Computed values

rev-vdW-DF2 run on RhCl(CO)₂* + B* → Rh(CO)₂* + BCl* on Rh(100) (remark: this method missed its lab check) finished: reaction barrier referenced to the separately adsorbed reactants = 0.71 eV